Computed values

## gas-phase dissociative electron attachment e⁻ + ZrCp2Cl2 → ZrCpCl2⁻ + Cp
B2GP-PLYP-D3(BJ)//ωB97X-D3(BJ) results
remark: not checked against measurements; a ground state's spin is unsure
thermodynamic energy threshold E<sub>thr</sub> at 0 K: 3.13 eV

## rutile TiO<sub>2</sub>, (100) film at +1% biaxial strain, space group Pnnm, the ideal rutile cell's axes, single domain at 0 K and fixed strain
LDA results
remark: the same calculation in r2SCAN+rVV10 missed its lab check; functionals disagree on whether it's polar; undoped rutile TiO2 comes out much too soft
out-of-plane differential permittivity averaged over fields from −1 to +1 MV/cm: 189
induced polarization along the film normal at E = 1 MV/cm: 16.60 μC/cm²
dielectric energy storage density under a field of 1 MV/cm perpendicular to the film: 7.68 J/cm³

## HfZrO4 [Pc], Fe on Hf's site, polar orthorhombic phase, Hf and Zr in alternate (001) planes, charge +2, spin 2, about C1 symmetry, nucleus: O with 1 Fe at 1.88 Å, 1 Hf at 2.16 Å and 1 Zr at 2.33 Å, 1.88 Å from the atom with the most spin
HSE results
remark: a lower, rearranged state exists; the ground state is unsure
a<sub>iso</sub>(¹⁷O): -16.4 MHz
uniaxial hyperfine constant b of the oxygen-17 nucleus (A∥ = a + 2b): -19.0 MHz
site spin magnetisation (Voronoi-cell integration): 0.433 electrons
local s-channel spin population (PAW-sphere projection): 0.011 electrons
integrated p spin density inside the atomic PAW sphere: 0.365 electrons

## short-circuited TiN(001)/PbTiO<sub>3</sub>(001)/TiN(001) heterostructure with PbTiO<sub>3</sub> in the tetragonal P4mm phase, 16 cation planes thick, ending in TiO2 below and PbO above, rock-salt TiN strained to fit the film, abrupt single-domain model, polarized toward the top interface, planes counted from the interface that the polarization points away from
r2SCAN+rVV10 results
remark: not checked against measurements; the electrode is strained by up to 8.1%
average cation Bader charge in cation layer 7: 2.28 e
average cation Bader charge in cation layer 8: 1.43 e
average cation Bader charge in cation layer 9: 2.28 e
average cation Bader charge in cation layer 10: 1.43 e
average cation Bader charge in cation layer 11: 2.28 e
average cation Bader charge in cation layer 12: 1.43 e

## CoCp2 adsorbed on amorphous SiO2 with 4.1 OH per nm², coverage 0.69 per nm², intact
rev-vdW-DF2//r2SCAN+rVV10 results
remark: the same calculation in r2SCAN+rVV10 missed its lab check; one small patch, and a learned potential made the glass; the surface is metastable, as it has a lower form
ΔE<sub>ads</sub> (negative means binding): -0.80 eV

## isolated neutral Kr–Ag atom pair, lowest electronic state found, relative to the separate atoms
scalar-relativistic r2SCAN results
remark: not checked against measurements
interaction energy at a separation of 0.3 Å: 10187.8 eV
interaction energy at a separation of 0.35 Å: 6895.4 eV
interaction energy at a separation of 0.4 Å: 4897.1 eV
interaction energy at a separation of 0.45 Å: 3451.5 eV
interaction energy at a separation of 0.5 Å: 2478.8 eV
interaction energy at a separation of 0.6 Å: 1389.9 eV

## reaction WCl5(g) → W(s) + 5/2 Cl2(g)
RPBE//rev-vdW-DF2 results
remark: this method missed its lab check, putting depositions too far uphill
electronic contribution to the reaction energy: 5.06 eV
ΔG at 200 °C with each gas at 1 bar: 4.17 eV
ΔG at 300 °C with each gas at 1 bar: 4.01 eV
ΔG at 400 °C with each gas at 1 bar: 3.84 eV

## one oxygen atom incorporated on the nickel sublattice of NiSi at 3.3 Å below the Ni/Si-terminated (010) face, axes b < a < c, O relaxes off the site
r2SCAN+rVV10 on rescaled rev-vdW-DF2 geometries results
remark: the same calculation in rev-vdW-DF2 missed its lab check on pure metals
energy of substituting oxygen from gaseous H<sub>2</sub>O less H<sub>2</sub> for nickel, with the removed atom going to ferromagnetic solid nickel: 2.16 eV
segregation energy E<sub>seg</sub> with respect to the same type of site at a depth of 5.0 Å (negative if this site is favoured): -0.19 eV